Calculated properties

copper aluminum titanium oxide CuAlTi2O6 (#146)
functional: HSEsol
computed smallest direct gap: 2.255 eV

As1 Nb3 P3 Ta1 (#25)
functional: GGA-PBEsol
formation energy: -1.00 eV per atom

Ru-Co compound RuCo (#156)
functional: GGA-PBE
net magnetic moment: 0.59 μB per atom

potassium rubidium cadmium oxide KRbCd2O3 (#166), at 1 GPa
functional: GGA-PBE
change in volume: -9.377 %

WMo3N4 (P-6m2)
functional: GGA-PBEsol
volume: 9.9 Å³ per atom

RuNiGe2 (P21), +1.5% biaxial strain in the (010) plane
functional: GGA-PBE
volume: 14.0 Å³ per atom

niobium vanadium oxide NbVO4 (#10)
functional: PET-OMat-S (machine-learned potential)
remark: not the ground state
volume: 11.6 Å³ per atom

O6 Si2 Sn1 (#5), -0.8% biaxial strain in the (001) plane
functional: GGA-PBE
mean electron effective mass: 0.58 electron masses

V2SnSiH2 (Pmm2)
functional: LDA
density of states within about 0.2 eV of the Fermi level: 0.471 states/eV per atom

C3 Ge1 Si6 (#8)
functional: GGA-PBEsol
density of states within about 0.2 eV of the Fermi level: 0.127 states/eV per atom

Ga2 In1 P2 Sb1 (#44)
functional: GGA-PBEsol
density: 4.995 g/cm³
mean distance to the nearest neighbour: 2.437 Å
lattice constant a: 4.063 Å
lattice constant b: 12.36 Å
lattice constant c: 5.797 Å
mean distance from the P site to its 4 nearest neighbours: 2.433 Å

YVB4 (Pmmm), on the lattice of YNbB4
functional: GGA-PBEsol
mean distance to the nearest neighbour: 2.008 Å
mean distance from the V site to its 12 nearest neighbours: 2.493 Å

I4 Nb1 S2 Se2 Ta1, free-standing 2D crystal, +3% uniaxial strain in its plane, at right angles to a shortest lattice vector
functional: GGA-PBEsol
energy relative to the unstrained cell: 4.208 meV/atom
uniaxial stress, positive in tension: 1.140 N/m

Cd1 I1 Mn1 P1 (#8), +2% biaxial strain in the (001) plane
functional: optB86b-vdW
net magnetic moment: 0.00 μB per atom

yttrium scandium indium nitride YSc2In2N5 (#160), -1.5% biaxial strain in the (0001) plane
functional: GGA-PBE
mean electron effective mass: 0.54 electron masses

Cl1 In2 P1 (#187)
functional: HSE06@PBE
computed smallest direct gap: 1.185 eV